Crystal  Case  Method  Remark  Core-level N 1s binding-energy shift (relative to N bonded to 2 H and N in gaseous Me2NNH2) [eV]
hydroxylated α-cristobalite SiO<sub>2</sub>(101) (single silanols, 4.9 OH/nm²)  N atom (in C8H23HfN4; bonded to H, N and Hf; accepting an H bond from O) of the adsorbed product of the step O-Hf(NEtMe)3* + Me2NNH2 → O-Hf(NEtMe)2(NHNMe2)* + HNEtMe (earlier: Hf(NEtMe)4 binds at O-H and loses NEtMe as HNEtMe), adsorbed at a surface density of 0.61 × 10¹⁴ per cm²  PBEsol ΔSCF on r²SCAN+rVV10 geometries  not checked against measurements; the product may have lower forms  -1.78